Computed values

Task: estimate the r²SCAN+rVV10 result for Li3VO4 in Pmn21 (remark: doubtful).
Answer: hole mass (harmonic mean over directions) 2.850 m_e

Q: What does LAK give for orthorhombic ordered InP<sub>0.4</sub>As<sub>0.6</sub> in Imm2, orthorhombic?
A: The hole mass (harmonic mean over directions) is 0.152 m_e.

Q: What does r2SCAN meta-GGA give for rhombohedral O6 Pb1 Sc2 Sn1 in R3, rhombohedral?
A: The hole mass (harmonic mean over directions) is 2.733 m_e.

Q: What does PBE+D3(BJ) give for a two-dimensional structure of trigonal ordered GaTe<sub>0.5</sub>Se<sub>0.5</sub> in P-3m1, trigonal (number of layers: 2) (remark: doubtful)?
A: The hole mass (harmonic mean over directions) is 1.551 m_e.

Task: estimate the DFT (PBEsol) result for NiTiCl6 in R3 (remark: doubtful).
Answer: hole mass (harmonic mean over directions) 3.457 m_e

Task: estimate the PBEsol+D3(BJ) result for a two-dimensional structure of CdI2-type tin diselenide (number of layers: 2).
Answer: hole mass (harmonic mean over directions) 0.323 m_e

Q: What does DFT (PBEsol) give for rhombohedral ordered CdSe<sub>0.2</sub>Te<sub>0.8</sub> in R3m, rhombohedral?
A: The hole mass (harmonic mean over directions) is 0.127 m_e, the shear modulus (Hill average) is 14.66 GPa, the Young's modulus (Hill average) is 39.56 GPa, the elastic constant C11 is 67.40 GPa and the elastic constant C12 is 33.74 GPa.

Q: What does DFT (PBEsol) give for rhombohedral In1 O4 Sc1 Zn1 in R3m, rhombohedral?
A: The hole mass (harmonic mean over directions) is 1.901 m_e, the shear modulus (Hill average) is 53.65 GPa, the Young's modulus (Hill average) is 144.4 GPa, the elastic constant C11 is 249.3 GPa and the elastic constant C12 is 155.4 GPa.